Simulation summary

We ran PBEsol + Boltzmann transport on Al-terminated θ-CuAl2(110) roughened by a half-monolayer strip of its own atoms between two straight steps (cut with its top layer 1.35 Å above the next (Al) layer, termination variant 1, steps about 12.7 Å apart, 122 Å² surface cell) (remark: the same calculation in r2SCAN missed its lab check on pure metals) and found that its non-specularity 1 − p of electron scattering (0 if specular) is 0.804, its ⟨Δρ·d⟩ per surface, average over current directions, thick film is 10.03 μΩ cm nm, its per-surface coefficient of the 1/thickness term in thick-film resistivity along [001], parallel to the step edges is 8.27 μΩ cm nm and its single-surface contribution to Δρ·d in a thick film with [1-10] current transverse to the steps is 11.81 μΩ cm nm. We ran HSE06 on r²SCAN geometries on an In atom (bonded to 5 O; 3.85 Å from the defect) at interstitial H (charge +1; as a hydroxyl; nearest metals Ga at 2.4 Å, Zn at 2.5 Å, In at 2.9 Å, Zn at 2.9 Å and Zn at 3.0 Å) in InGaZnO4 in a low-density amorphous state at 5.24 g/cm³ (remark: such values missed their lab check, which had only other elements; a learned potential made the glass; includes a lasting rearrangement of the glass) and found that its C_Q (e²qQ/h) of ¹¹⁵In is 205 MHz. We ran HSE06 on TaBe3 (R-3m) (r2SCAN structure) and found that its areal ballistic conductance for transport normal to the (0001) plane is 0.362 ×10¹⁵ S/m², its areal ballistic conductance for transport normal to the (10-10) plane is 0.421 ×10¹⁵ S/m², its areal ballistic conductance for transport normal to the (11-20) plane is 0.415 ×10¹⁵ S/m² and its areal ballistic conductance for transport normal to the (10-11) plane is 0.419 ×10¹⁵ S/m². We ran r²SCAN+rVV10 on La-doped wurtzite GaN with La on 33.3% of cation sites ((0001) layer biaxially strained by +3%, one Ga32La16N48 quasirandom cell, no configurational averaging) and found that its V/N_cation is 28.99 Å³, its c/a is 1.517, its internal parameter u averaged over the cell is 0.3939 and its mean biaxial stress (tension positive) is 5.0 GPa. We ran PBEsol+SOC + Landauer transport on the CSL Σ=3 asymmetric tilt boundary in fcc Ir, with (77-5) of one grain facing (-1 -1 11) of the other and a common [1-10] tilt axis (remark: the same calculation in r2SCAN missed its lab check; may not be converged) and found that its resistance-area product is 0.519 fΩ m², its electron reflection coefficient R (mean), (77-5) side incidence is 48.2 %, its electron reflection coefficient R (mean), (-1 -1 11) side incidence is 50.7 % and its G/A (Landauer) is 0.9525 ×10¹⁵ S/m². When a defect pair of phosphorus incorporated on the silicon sublattice and a silicon monovacancy (PSi–VSi) in zinc-blende SiGe (an ordered alloy, charge 0, spin 1/2, about C1 symmetry, nucleus: Ge with 3 Si at 2.42 to 2.50 Å, 3.64 Å from the atom with the most spin) is calculated with HSE06 (remark: the ground state is unsure; the isotropic part lacks core polarization), the ⁷³Ge A-tensor principal component with the smallest absolute value is -31.4 MHz, the ⁷³Ge A-tensor principal component (second largest in magnitude) is -32.2 MHz and the largest-magnitude principal value of the ⁷³Ge hyperfine tensor is -40.0 MHz. We ran HSE06 on r²SCAN geometries on Li occupying an interstitial site at an APB on the (110) plane of indium monoarsenide (InAs) (F-43m) (with an in-plane translation away from the ideal structure, q = +1) (remark: not checked against measurements) and found that its segregation energy at the lowest-energy site in the fault (negative = bound) is 0.146 eV and its minimum segregation energy among sites near the fault, negative if attractive is -0.031 eV. We ran ωB97M-V//ωB97X-D3(BJ) on the reaction RuO2F2(g) + e⁻ → RuO2F⁻(g) + F(g) (remark: not checked against measurements) and found that its thermochemical threshold Eth(0 K) is -0.15 eV. When a surface P atom (bonded to 3 In, and to F of the adsorbate; 0.4 Å below the adsorbate-free surface's top heavy atom) beside reacted XeF2 (split into Xe (with no bond to the surface), F (on P) and F (on In)) on bare InP (110) substrate (coverage 0.68 × 10¹⁴ cm⁻²) is calculated with PBEsol ΔSCF on r²SCAN+rVV10 geometries (remark: its lab check passed, but had no case like this; other products may be lower), the BE(P 2p3/2) relative to E_vac of the surface prior to adsorption (single-line experimental calibration) is 135.28 eV and the XPS chemical shift of P 2p3/2 from the substrate component is 1.77 eV. When a defect pair of boron incorporated on the silicon sublattice and interstitial copper (B_Si–Cu_i) in quartz (silicon(IV) oxide) (P3221) (charge +1, spin 1/2, about C1 symmetry, nucleus: O with 1 B at 1.54 Å, 1 Si at 1.66 Å and 1 Cu at 2.00 Å, 2.0 Å from the atom with the most spin) is calculated with HSE06, the integrated p spin density inside the atomic PAW sphere is 0.057 electrons. We ran r²SCAN ΔSCF on r²SCAN+rVV10 geometries on a C atom (in C5MoO5; bonded to O and Mo; one of 2 alike) of the adsorbed product of the step Mo(CO)6 → Mo(CO)5* + CO* on Pt(111) (clean surface) (coverage 0.94 × 10¹⁴ cm⁻²) (remark: its lab check passed, but had no case like this; the program warned about the relaxation's electronic state; the product may have lower forms) and found that its C 1s core-level binding energy relative to EF (calibrated against one experimental peak) is 285.65 eV. We ran rev-vdW-DF2 on the band of the antisymmetric N-C stretch of CH3 bonded to N (mixed with the skeletal bend at Si bonded to N and three Si; rock of CH3 bonded to N; one mode per cell) at the reacting site after the step SiMe3(NMe2) → SiMe3* + NMe2* on adsorbate-free Si(100) with tilted dimers in a p(2×2) arrangement (cell area 1.2 nm²) (remark: not checked against measurements; the product may have lower forms) and found that its per-cell infrared absorption intensity for light polarized normal to the surface is 1.4 km/mol. When randomly located aluminum vacancy defects (V_Al) in ruthenium monoaluminide (RuAl) (Pm-3m) (6% of Al sites, equivalent to 2.8 per 100 total lattice sites) is calculated with PBEsol, the theoretical density is 8.06 g/cm³ and the ΔV/V0 vs. the defect-free crystal with equal site count (uncertainty ≥ 0.5 percentage points) is -1.2 %. When a pair of neutral Cr and As atoms in vacuum (lowest-energy state found, with respect to the isolated atoms) is calculated with scalar-relativistic Hartree-Fock (remark: not checked against measurements), the potential energy of interaction with the atoms 0.25 Å apart is 8435.7 eV, the potential energy of interaction with the atoms 0.3 Å apart is 5491.8 eV, the potential energy of interaction with the atoms 0.35 Å apart is 3790.1 eV, the potential energy of interaction with the atoms 0.4 Å apart is 2614.1 eV, the potential energy of interaction with the atoms 0.45 Å apart is 1810.5 eV and the potential energy of interaction with the atoms 0.5 Å apart is 1290.8 eV. We ran PBEsol on Pca2₁ Hf0.5Zr0.5O2 with 6.25% La on cation sites, compensated by vacancies on 1.56% of O sites (epitaxially strained to the (001) plane of the polar phase at +2% biaxial strain, in its own lowest-energy orientation, single Hf15Zr15La2O63 SQS) (remark: not checked against measurements) and found that its shortest pseudocubic lattice parameter is 5.004 Å, its intermediate pseudocubic lattice constant is 5.161 Å and its longest edge of the pseudocubic cell is 5.377 Å. When Pca2₁ Hf0.5Zr0.5O2 with 6.25% Al on cation sites, compensated by vacancies on 1.56% of O sites (stress-free, one SQS (Hf15Zr15Al2O63), homogeneous switching, polar layers become spacers and spacers become polar) is calculated with LDA (remark: the same calculation in r2SCAN+rVV10 missed its lab check; real films switch at far lower fields), the intrinsic coercive field for forward switching, from the steepest slope of the energy path is 8.0 MV/cm and the intrinsic coercive field from the maximum slope of the switching path, backward is 6.0 MV/cm.